Simulation summary

Q: What does r2SCAN meta-GGA give for F adsorbed on Mo/Si-terminated A15 Mo3Si(100) (one atom per surface cell) (surface unit cell of area 95 Å²)?
A: The mean Mo-F bond length at the interface with the substrate, added-atom bonds only is 2.10 Å.

Task: estimate the r2SCAN meta-GGA result for single F atom adsorbed on the bcc Mo(111) surface in each periodic cell (surface unit cell of area 155 Å²).
Answer: mean Mo-F bond length at the interface with the substrate, added-atom bonds only 1.88 Å